Calculated properties

La-Zn compound LaZn2 (P6/mmm), +1.5% shear strain between [1-100] and [0001]; PET-OMat-S (machine-learned potential); strain energy Es 0.180 meV atom⁻¹; shear stress component 0.172 GPa
Ni-Cu-Al compound NiCuAl (Cm), -1.2% uniaxial strain along [001]; PBE; mean atomic volume 12 Å³/atom
ordered Zr0.5Ti0.5Ge (P4/mmm); vdW-DF-cx; bulk modulus B0 114 GPa
V2TaMoO8 (vanadium tantalum molybdenum oxide) (Cmmm), -2.25% uniaxial strain along [100]; PBE; DOS near EF (about ±0.4 eV) 0.484 states/eV per atom; spin polarization near EF 84.52 %; largest atomic spin magnetic moment 1.572 μB; strain energy Es 7.996 meV atom⁻¹; uniaxial stress (+ tensile, − compressive) -9.303 GPa